Computed values

The reaction Ru(EtCp)2 → C14H17Ru* + H* (by C-H scission, on the surface's metal atoms; Ru(EtCp)2 = bis(ethylcyclopentadienyl)ruthenium) at a full inhibitor layer of (dimethylamino)dimethyl(octyl)silane (bound by SiMe2(nOct)(NMe2) → SiC12H28N* + ½ H2; 1.1 per nm²) on pristine TiN(100) (A = 1.78 nm², P = 10 Pa) was studied in transition-state theory on optB88-vdW//r²SCAN+rVV10 (remark: not checked against measurements; with estimated vibrations), where its common logarithm of the rate coefficient for the reverse process (per second) at 250 °C equals 11.4 and its log10 of the reaction probability per impingement at T = 250 °C equals -13.6. Within optB88-vdW//r²SCAN+rVV10, the reaction [C2H3O2]* + Hf(NO3)4 → NO3* + [C2H3O2]Hf(NO3)3* at a full inhibitor layer of acetic acid (bound by AcOH + OH* → C2H3O2* + H2O; 6.7 per nm²), less one molecule per cell, on amorphous HfO2 with 6.7×10¹⁴ OH/cm² (1.19 nm² supercell) (remark: not checked against measurements; from a constrained structure, not a true saddle; one patch of a glass that a learned potential made) is found to have a saddle-point energy relative to the isolated reactants of 0.04 eV and an ETS − EIS, with the adsorbed state as initial state (IS) of 1.67 eV. Within rev-vdW-DF2//r²SCAN+rVV10, the reaction Mo(CO)6 → Mo(CO)5* + CO* on (110) face of tungsten with a half monolayer of atomic oxygen adsorbed in threefold hollow positions (2×1 periodicity) (1.13 nm² supercell) (remark: r2SCAN+rVV10 missed its lab check on barriers) is found to have a saddle-point energy relative to the isolated reactants of -0.45 eV. The reaction C8H17S* + H2 → OctSH + H* at a full inhibitor layer of 1-octanethiol (bound by OctSH → C8H17S* + ½ H2; 6.1 per nm²) on clean (111) facet of Cu (A = 1.48 nm², P = 10 Pa) was studied in transition-state theory on rev-vdW-DF2//r²SCAN+rVV10 (remark: r2SCAN+rVV10 missed its lab check on layers' densities and losses), where its kB T² d ln k_des/dT for the gaseous product at 250 °C equals 1.25 eV and its common logarithm of k_des in s⁻¹ for the volatile product at 250 °C equals 8.3. The reaction Hf(NO3)4 → Hf(NO3)3* + NO3* on w-CoO(0001) with a bridging OH density of 5.7 × 10¹⁴ cm⁻² (Co native oxide model) (A = 1.40 nm², P = 10 Pa) was studied in transition-state theory on optB88-vdW//r²SCAN+rVV10 (remark: r2SCAN+rVV10 missed its lab check on sticking probabilities; a lower path may exist; includes a rearrangement of the surface; the adsorbed molecule has a nearly broken bond; this method nearly closes the oxide's gap), where its kB T² d ln k/dT for the reaction from the adsorbed state at 250 °C equals 0.83 eV, its log10(k/s⁻¹) from the adsorbed state at 250 °C equals 3.3 and its log10(r_fwd / s⁻¹) per site at 250 °C, reverse reaction neglected equals 3.2. Tricarbonyl(2,3-dimethylbutadiene)ruthenium adsorbed on β-Si3N4(0001) with Si-H and NH surface densities of 6.0 and 6.0 nm⁻² (A = 1.50 nm², P = 10 Pa) was studied in transition-state theory on rev-vdW-DF2//r²SCAN+rVV10 (remark: not checked against measurements), where its log10 of the equilibrium fractional coverage by the intact molecule at 250 °C, ignoring reactions equals -9.8. The reaction Ru(tmm)(CO)3 → Ru(tmm)(CO)2* + CO* (Ru(tmm)(CO)3 = tricarbonyl(trimethylenemethane)ruthenium) at a full inhibitor layer of 1-octanethiol (bound by OctSH → C8H17S* + ½ H2; 5.7 per nm²) on clean (0001) facet of Ru (A = 1.57 nm², P = 10 Pa) was studied in transition-state theory on r²SCAN+rVV10 (remark: not checked against measurements; a higher saddle may lie on the way; an unconfirmed saddle; the inhibitors move aside, over an unknown barrier; the product can fall back, so it assumes a further step that takes 1 s; with estimated vibrations), where its log₁₀ of the net reaction rate per surface site (s⁻¹) at 150 °C, side reactions ignored equals -34.1, its log₁₀ of the net reaction rate per surface site (s⁻¹) at 250 °C, side reactions ignored equals -30.3 and its log₁₀ of the net reaction rate per surface site (s⁻¹) at 350 °C, side reactions ignored equals -27.7. Within transition-state theory on r²SCAN+rVV10, (1-ethyl-1,4-cyclohexadiene)(ethylbenzene)ruthenium adsorbed on Si-CH3-terminated amorphous SiO2 (4.1 groups per nm²) (A = 1.45 nm², P = 10 Pa) (remark: not checked against measurements; one patch of a glass that a learned potential made; the slab may have a lower form) is found to have a log10 of the equilibrium fractional coverage by the intact molecule at 250 °C, ignoring reactions of -8.3. Tricarbonyl(trimethylenemethane)ruthenium adsorbed on a full inhibitor layer of bis(dimethylamino)dimethylsilane (bound by SiMe2(NMe2)2 → SiC6H17N2* + ½ H2; 2.0 per nm²), less one molecule per cell, on clean (110) facet of Mo (1.54 nm² supercell) was studied in r²SCAN+rVV10 (remark: the adsorbed molecule has taken so much charge that it has all but reacted; the inhibitors move aside, over an unknown barrier), where its minimum interatomic distance between Ru of the adsorbed molecule and Mo of the substrate surface equals 2.61 Å. Within r²SCAN+rVV10, bis(cyclopentadienyl)nickel adsorbed on 2×1-reconstructed Si(100) with both atoms of each dimer terminated by one H apiece (1.18 nm² supercell) is found to have a change in the surface-normal dipole moment per cell on adsorption, positive if its positive end is on the vacuum side of 0.12 e Å, a ZPE correction to the adsorption energy of 0.01 eV and an adsorption entropy ΔS_ads at 250 °C and 1 bar, harmonic approximation of -154 J/(mol K). The reaction Ru(EtCp)2 → Ru(EtCp)* + EtCp* (Ru(EtCp)2 = bis(ethylcyclopentadienyl)ruthenium) at a full inhibitor layer of aniline (bound by aniline → C6H6N* + H*; 2.7 per nm²), less one molecule per cell, on clean a-Al2O3 surface (1.11 nm² supercell) was studied in r²SCAN+rVV10 (remark: not checked against measurements; one patch of a glass that a learned potential made), where its reaction energy to the adsorbed products, relative to the separated reactants equals 2.49 eV.